Simulation summary

When antimony tritelluride (Sb2Te3) (space group No. 166) is calculated with PBE+D3(BJ), the a is 4.265 angstrom, the c is 29.74 angstrom, the crystal density is 6.661 g cm⁻³, the average distance from each atom to its closest neighbor is 3.029 angstrom and the average layer-to-layer distance is 9.912 angstrom. In the lab, Sb2Te3 (R-3m) shows a = 4.24 Å (hexagonal) and a density of 6.44 g/cm³ (tetradymite).
We ran PBE on the BiGaZr2 (0 1 0) surface (space group No. 38) (7.8 Å thick film) and found that its work function φ is 3.9 eV.
When Si_Ni[0] in CoGeNiSi (space group No. 31) (32-atom supercell) is calculated with r²SCAN, the density of states within about 0.4 eV of the Fermi energy is 0.332 states/eV per atom.
We ran PBEsol on Vac_V[0] (next to 4 C and 2 N) in C3NV4 (space group No. 221) (32-atom supercell) and found that its avg. 1NN radial relaxation around the defect (+ outward, − inward) is -0.016 angstrom and its greatest distance moved by any host atom is 0.089 angstrom.
We ran optB88-vdW on N2NbV (space group No. 156) and found that its density of states within about 0.2 eV of the Fermi energy is 0.545 states/eV per atom and its ⟨vF⟩ is 2.695 10⁵ m/s.
We ran optB88-vdW on a neutral Ti-on-Ba antisite (site 2 of 2) in Ba2SrTi3O9 (space group Pm) (30-atom cell, from the pure elements) (remark: doubtful: it includes the strain energy of another functional's geometry) and found that its defect formation energy is 3.5 eV.
We ran WC on a sheet of Ga8Te3SeS4 (remark: doubtful) and found that its ionization potential is 5.5 eV.
When Al3As6GaIn2 (space group No. 12) is calculated with r²SCAN, the cell volume per atom is 20 Å3/atom.
When Nb4Se7Te (space group No. 156) is calculated with LDA (remark: doubtful), the density of states within about 0.4 eV of the Fermi energy is 0.737 states/eV per atom.
When the AlAs2Ga (0 1 0) surface (space group No. 8) (7.9 Å thick film) is calculated with AM05, the ionization potential is 5.2 eV.
When the C2GaNb (11-20) surface (space group No. 164) (8.8 Å thick film) is calculated with PET-MAD-S 1.6 (machine-learned potential), the surface energy per unit area is 1.9 J/m².
When CsRbBa2I6 (space group Pmn21) is calculated with PBEsol, the crystal density is 4.460 g cm⁻³, the average distance from each atom to its closest neighbor is 3.474 angstrom, the a is 5.187 angstrom, the b-axis length is 9.094 angstrom, the c is 19.80 angstrom and the average nearest-neighbor distance around Cs (CN = 8) is 3.878 angstrom.
We ran PET-OMat-S (machine-learned potential) on Mn2CoNi (space group P4/mmm) and found that its elastic stiffness coefficient c44 is 101.5 GPa, its Voigt-Reuss-Hill Poisson ratio ν_VRH is 0.309, its aggregate compressional wave velocity VP is 5.828 km s⁻¹, its transverse acoustic velocity vT in polycrystalline form is 3.066 km s⁻¹ and its Debye temperature from elastic constants is 445.2 K.
We ran PBEsol on H substituting for O in BaSrNb2O6 (space group I4/mmm) (1 in 18) and found that its a is 5.736 angstrom, its c is 8.077 angstrom, its average distance from the impurity site to the 2 nearest atoms is 2.024 angstrom and its ΔV_atom/V_atom is -0.078 %.
We ran r²SCAN on chromium(III) tantalate (CrTaO4) (space group No. 109) and found that its net magnetization is 0.5 Bohr magnetons per atom.
When the (001) surface of Co (space group Fm-3m) (20.8 Å film) is calculated with PBEsol, the average distance from each atom to its closest neighbor is 2.429 angstrom, the geometric slab thickness excluding atomic radii is 18.95 angstrom and the minimum distance between any two atoms is 2.401 angstrom.